First-principles data

Within DFT (r2SCAN), Ge at the Σ3 symmetric tilt boundary with (111) boundary plane and [1-10] tilt axis in fcc Cu (one solute atom per 0.66 nm²) (remark: this method missed its lab check) is found to have a segregation energy at the preferred site with respect to the substitutional position in bulk Cu (negative = exothermic) of -0.01 eV.